We ran rev-vdW-DF2 with spin-orbit coupling on an antiparallel bilayer of GaS in AbbA BaaB stacking (sites lettered from the bottom, anions in capitals) (remark: not checked against measurements) and found that its valence band edge vs. the vacuum level above the top surface (at 0.17 of the way along Γ→K) is -6.153 eV, its VBM weight on layer 1 from the bottom is 50 %, its VBM weight on layer 2 from the bottom is 50 %, its EC(Γ) − E_vac,top is -4.094 eV, its fraction of the CBM state localized on layer 1 from the bottom is 50 % and its fraction of the CBM state localized on layer 2 from the bottom is 50 %.
We ran r2SCAN+rVV10 on a 5-layer stack of MoS2 in AbA CaC AcA BaB AbA stacking (sites lettered from the bottom, anions in capitals) (remark: not checked against measurements) and found that its energy of the valence band top at the Gamma point measured from the vacuum level above is -5.476 eV, its VBM weight on layer 1 from the bottom is 11 %, its VBM weight on layer 2 from the bottom is 35 %, its VBM weight on layer 3 from the bottom is 36 %, its VBM weight on layer 4 from the bottom is 16 % and its VBM weight on layer 5 from the bottom is 2 %.
When an antiparallel stack of one upper ZrSe2 layer and one lower GaSe layer with the AbbA BaC stacking pattern (sites lettered from the bottom, anions in capitals, strained to a common lattice) is calculated with LDA (remark: not checked against measurements), the vacuum-aligned VBM (upper-side vacuum) is -5.666 eV and the conduction band edge with respect to the vacuum level above the slab is -5.440 eV.
When a bilayer of H-WSTe (S-W-Te from the bottom) on MoSe2 in AbA BcB stacking (sites lettered from the bottom, anions in capitals, strained to a common lattice) is calculated with rev-vdW-DF2 (remark: not checked against measurements), the vacuum-aligned VBM (upper-side vacuum) is -3.891 eV and the conduction band edge with respect to the vacuum level above the slab is -3.277 eV.
We ran LDA on a 5-layer stack of WSe2 in AbA CaC AbA BaB AbA stacking (sites lettered from the bottom, anions in capitals) (remark: not checked against measurements) and found that its vacuum-aligned VBM (upper-side vacuum) is -5.081 eV and its conduction band edge with respect to the vacuum level above the slab is -4.124 eV.
We ran HSE06 on r2SCAN+rVV10 geometries on an antiparallel bilayer of H-MoTe2 in AbA CbC stacking (sites lettered from the bottom, anions in capitals) (remark: not checked against measurements) and found that its vacuum-aligned VBM at K (upper-side vacuum) is -5.206 eV, its VBM weight on layer 1 from the bottom is 50 %, its VBM weight on layer 2 from the bottom is 50 %, its K-point conduction-band minimum (CBM) measured from the upper-surface vacuum level is -3.702 eV, its fraction of the CBM state localized on layer 1 from the bottom is 50 % and its fraction of the CBM state localized on layer 2 from the bottom is 50 %.
We ran r2SCAN+rVV10 on a CuInP2S6-type monolayer of CuInP2S6 (at +2% biaxial strain, relaxed from a polar start, dipole pointing up) (remark: not checked against measurements) and found that its vacuum-aligned VBM at K (upper-side vacuum) is -6.101 eV and its EC(Γ) − E_vac,top is -4.218 eV.
When a stack of α-In2Se3-type In2S3 (fourfold side up), α-In2Se3-type In2S3 (fourfold side down) and α-In2Se3-type In2S3 (fourfold side down) (bottom to top) in AcBbA BcCaB CaAbC stacking (sites lettered from the bottom, anions in capitals) is calculated with HSE06 on r2SCAN+rVV10 geometries (remark: not checked against measurements), the valence band edge relative to the vacuum level above the top surface (at 0.25 of the distance from Γ to M) is -7.749 eV, the VBM weight on layer 1 from the bottom is 0.00 %, the VBM weight on layer 2 from the bottom is 0.00 %, the VBM weight on layer 3 from the bottom is 100 %, the EC(Γ) − E_vac,top is -7.586 eV and the fraction of the CBM state localized on layer 1 from the bottom is 48 %.
We ran GGA-PBEsol on a single layer of SnS-type GeS (at +4% strain along the zigzag axis with the other axis held, relaxed from a polar start) (remark: not checked against measurements) and found that its vacuum-aligned VBM (upper-side vacuum) is -4.966 eV and its conduction band edge with respect to the vacuum level above the slab is -3.486 eV.
We ran optB86b-vdW on antiparallel bilayer PtSe2 with AbC AcB stacking (at +4% biaxial strain, sites lettered from the bottom, anions in capitals) (remark: not checked against measurements) and found that its vacuum-aligned VBM (upper-side vacuum) is -5.193 eV and its conduction band edge with respect to the vacuum level above the slab is -4.846 eV.
When a parallel bilayer of HfSe2 in AbC AbC stacking (sites lettered from the bottom, anions in capitals) is calculated with rev-vdW-DF2 with spin-orbit coupling (remark: not checked against measurements), the energy of the valence band top at the Gamma point measured from the vacuum level above is -5.445 eV, the VBM weight on layer 1 from the bottom is 50 %, the VBM weight on layer 2 from the bottom is 50 %, the M-valley conduction band edge Ec relative to the vacuum level on the upper side is -5.215 eV, the fraction of the CBM state localized on layer 1 from the bottom is 50 % and the fraction of the CBM state localized on layer 2 from the bottom is 50 %.
We ran r²SCAN on a single layer of NbOI2-type NbOBr2 (at -2% strain along the halogen-bridged axis with the other axis held, relaxed from a polar start) (remark: not checked against measurements) and found that its vacuum-aligned VBM (upper-side vacuum) is -6.016 eV and its conduction band edge with respect to the vacuum level above the slab is -4.825 eV.
When a 4-layer stack of InSe in AbbA BccB AbbA BccB stacking (sites lettered from the bottom, anions in capitals) is calculated with rev-vdW-DF2 (remark: not checked against measurements), the vacuum-aligned VBM (upper-side vacuum) is -5.631 eV and the conduction band edge with respect to the vacuum level above the slab is -5.037 eV.
When a 0°-aligned WS2/WS2 bilayer (bottom layer AbA, top layer BcB) (at -1% biaxial strain, sites lettered from the bottom, anions in capitals) is calculated with rev-vdW-DF2 (remark: not checked against measurements), the vacuum-aligned VBM (upper-side vacuum) is -5.661 eV and the conduction band edge with respect to the vacuum level above the slab is -4.184 eV.
When monolayer SnSe2 on monolayer ZrSe2 in antiparallel AbC AcB stacking (sites lettered from the bottom, anions in capitals, strained to a common lattice) is calculated with r2SCAN+rVV10 (remark: not checked against measurements), the energy of the valence band top at the Gamma point measured from the vacuum level above is -5.982 eV, the VBM weight on layer 1 from the bottom is 99 %, the VBM weight on layer 2 from the bottom is 1 %, the M-valley conduction band edge Ec relative to the vacuum level on the upper side is -5.234 eV, the fraction of the CBM state localized on layer 1 from the bottom is 2 % and the fraction of the CBM state localized on layer 2 from the bottom is 98 %.
We ran LDA on an antiparallel bilayer of WSi2N4 on MoSi2N4 in AbBcBbA CbBaBbC stacking (sites lettered from the bottom, anions in capitals, strained to a common lattice) (remark: not checked against measurements) and found that its vacuum-aligned VBM (upper-side vacuum) is -5.357 eV and its conduction band edge with respect to the vacuum level above the slab is -3.826 eV.
When monolayer GaSe-type GaTe on a polar monolayer of α-In2Se3 (1×1 on 1×1 cells, the polar layer strained to fit, the polar layer's dipole towards GaSe-type GaTe, which lies on its fourfold side) is calculated with optB86b-vdW (remark: not checked against measurements), the vacuum-aligned VBM (upper-side vacuum) is -5.201 eV and the conduction band edge with respect to the vacuum level above the slab is -4.340 eV.
When antiparallel bilayer SnSe2 with AbC AcB stacking (under a vertical pressure of 1 GPa, sites lettered from the bottom, anions in capitals) is calculated with rev-vdW-DF2 (remark: not checked against measurements), the vacuum-aligned VBM (upper-side vacuum) is -6.064 eV and the conduction band edge with respect to the vacuum level above the slab is -5.525 eV.
When monolayer HfSe2 on monolayer ZrSe2 in antiparallel AbC BaC stacking (sites lettered from the bottom, anions in capitals, strained to a common lattice) is calculated with rev-vdW-DF2 (remark: not checked against measurements), the vacuum-aligned VBM (upper-side vacuum) is -5.695 eV and the conduction band edge with respect to the vacuum level above the slab is -5.407 eV.
We ran rev-vdW-DF2 with spin-orbit coupling on a 5-layer stack of BN in Ab Bc Ca Ac Ba stacking (sites lettered from the bottom, anions in capitals) (remark: not checked against measurements) and found that its vacuum-aligned VBM at K (upper-side vacuum) is -5.897 eV, its VBM weight on layer 1 from the bottom is 100 %, its VBM weight on layer 2 from the bottom is 0.00 %, its VBM weight on layer 3 from the bottom is 0.00 %, its VBM weight on layer 4 from the bottom is 0.00 % and its VBM weight on layer 5 from the bottom is 0.00 %.
We ran LDA on the WSSe/WSe2 heterobilayer with AbA BcB stacking (top layer Se-W-S from the bottom up) (sites lettered from the bottom, anions in capitals, strained to a common lattice) (remark: not checked against measurements) and found that its vacuum-aligned VBM (upper-side vacuum) is -5.882 eV and its conduction band edge with respect to the vacuum level above the slab is -4.603 eV.
We ran rev-vdW-DF2 on a stack of α-In2Se3 (fourfold side up), α-In2Se3 (fourfold side down) and α-In2Se3 (fourfold side down) (bottom to top) in AcBbA BaAcB AbBcA stacking (sites lettered from the bottom, anions in capitals) (remark: not checked against measurements; rough, as the gap is nearly or fully closed) and found that its vacuum-aligned VBM (upper-side vacuum) is -6.480 eV and its conduction band edge with respect to the vacuum level above the slab is -6.562 eV.
We ran rev-vdW-DF2 with spin-orbit coupling on a parallel bilayer of HfS2 on H-MoTe2 in AbA CaB stacking (sites lettered from the bottom, anions in capitals, strained to a common lattice) (remark: not checked against measurements; rough, as the gap is nearly or fully closed) and found that its vacuum-aligned VBM at K (upper-side vacuum) is -5.316 eV, its VBM weight on layer 1 from the bottom is 100 %, its VBM weight on layer 2 from the bottom is 0.00 %, its M-valley conduction band edge Ec relative to the vacuum level on the upper side is -5.432 eV, its fraction of the CBM state localized on layer 1 from the bottom is 1 % and its fraction of the CBM state localized on layer 2 from the bottom is 99 %.
We ran rev-vdW-DF2 on an antiparallel PtSe2/GaSe heterobilayer with AbbA CbA stacking (PtSe2 on top) (sites lettered from the bottom, anions in capitals, strained to a common lattice) (remark: not checked against measurements) and found that its vacuum-aligned VBM (upper-side vacuum) is -5.608 eV and its conduction band edge with respect to the vacuum level above the slab is -4.555 eV.